1. (001) monoclinic Ac2Cu2O5 surface (#12), 9.8 Å thick film: hybrid DFT (HSE06) DOS within ~0.2 eV of EF 0.143 states/eV per atom
2. monoclinic NbCuTe2 (#11): hybrid DFT (HSE06) (remark: doubtful: it includes the strain energy of another functional's geometry) heat of formation -0.47 eV per atom